DFT results

PBEsol ΔSCF on r2SCAN+rVV10 geometries predicts that a Br atom (bonded to 3 W of the surface; one of 2 alike) of reacted TiBr4 (split into Br2Ti (on W) and 2 × Br (on W)) on bare W(110) (coverage 0.88 per nm²) (remark: its lab check passed, but had no case like this; other products may be lower) has a Br 3d5/2 core-level binding energy (CLBE, Fermi-level reference, aligned to one measured peak) of 69.97 eV.
RPBE ΔSCF on r2SCAN+rVV10 geometries gives a Br atom (in BrGa; bonded to Ga) of reacted GaBr3 (split into BrGa (on Cu) and 2 × Br (on Cu)) on pristine Cu(111) (adsorbate coverage of 1.14 per nm²) (remark: its lab check passed, but had no case like this; other products may be lower; a charge-transfer final state, so the main line may lie higher) a Br 3d5/2 core-level binding energy (CLBE, Fermi-level reference, aligned to one measured peak) of 68.98 eV.
r2SCAN ΔSCF on r2SCAN+rVV10 geometries predicts that a surface Br atom (bonded to In of the adsorbate; 3.0 Å above the adsorbate-free surface's top heavy atom) beside reacted InMe3 (split into C2H6BrIn (with Br from the slab, with no bond to the surface) and CH3 (on Si)) on Si(100)-(2×1), with one Br on each dimer atom (coverage 0.85 per nm²) (remark: its lab check passed, but had no case like this; other products may be lower) has a Br 3d5/2 BE (vs. E$_{vac}$ of the adsorbate-free surface, one-point calibration to experiment) of 73.37 eV.
RPBE ΔSCF on r2SCAN+rVV10 geometries gives a Br atom (bonded to Si) of intact adsorbed SiBr4 on pristine Ir(111) (adsorbate coverage of 0.98 per nm²) (remark: its lab check passed, but had no case like this; at best metastable, as a reacted form is lower; a charge-transfer final state, so the main line may lie higher) a Br 3d5/2 core-level binding energy (CLBE, Fermi-level reference, aligned to one measured peak) of 68.78 eV.
PBEsol ΔSCF on r2SCAN+rVV10 geometries gives a Br atom (bonded to Si, and to Rh of the surface; one of 3 alike) of intact adsorbed SiBr4 on bare Rh(111) (coverage 1.01 per nm²) (remark: its lab check passed, but had no case like this; at best metastable, as a reacted form is lower) a Br 3d5/2 core-level binding energy (CLBE, Fermi-level reference, aligned to one measured peak) of 70.16 eV.